Simulation summary

ReFeP (space group Pnma); DFT (PBEsol); ΔEf -0.53 eV atom⁻¹